{"formula": "monoclinic HfO₂", "case": "fluorine–vacancy defect pair (F_{O}–V_{O}), on O bonded to 4 Hf at 2.20 Å on average and O bonded to 3 Hf at 2.08 Å on average, magnetization 1 μB per cell at charge +2 and 0 μB per cell at charge +1, not the lowest-energy form at charge +2", "xc": "HISS", "remark": "the pair isn't bound at some charges; such values missed their lab check", "vertical emission energy for radiative electron capture at charge state +2 [eV]": 1.47, "vertical electron photoionization energy of the defect in charge state +1 [eV]": 3.60}
{"formula": "Si", "case": "tin–hydrogen defect pair (Sn_{Si}–Hᵢ), spin-polarized, total moment 1 μB at charge state 0 and 0 μB at charge state -1", "xc": "HISS", "remark": "one charge is never the lowest (negative U); such values missed their lab check", "vertical emission energy for radiative electron capture at charge state 0 [eV]": 0.50, "vertical electron photoionization energy of the defect in charge state -1 [eV]": 0.76, "vertical photoluminescence energy for hole capture at charge -1 [eV]": 0.66, "E_abs for hole photoemission to the valence band from q = 0 (vertical) [eV]": 0.92}
{"formula": "β-Si₃N₄", "sg": "P6₃/m", "case": "silicon on the nitrogen site, N site with 3 Si ligands, mean bond length 1.73 Å, net spin moment 0 μB when the charge is +1 and 1 μB when it is 0", "xc": "HISS", "remark": "one charge is never the lowest (negative U); such values missed their lab check", "vertical emission energy for radiative electron capture at charge state +1 [eV]": 0.90, "vertical electron photoionization energy of the defect in charge state 0 [eV]": 3.82, "vertical photoluminescence energy for hole capture at charge 0 [eV]": 2.81, "E_abs for hole photoemission to the valence band from q = +1 (vertical) [eV]": 5.73}
{"formula": "alpha-quartz SiO₂", "sg": "P3₂21", "case": "arsenic substituting for oxygen, spin-polarized, total moment 0 μB at charge state +3 and 1 μB at charge state +2", "xc": "DD-r2SCAN", "remark": "it has rearranged away from the named sites; a lower electronic state was found; an unsure charge correction; a lower state was found; such values missed their lab check", "vertical emission energy for radiative electron capture at charge state +3 [eV]": 5.58, "vertical electron photoionization energy of the defect in charge state +2 [eV]": 9.79, "vertical photoluminescence energy for hole capture at charge +2 [eV]": 0.79, "E_abs for hole photoemission to the valence band from q = +3 (vertical) [eV]": 5.00}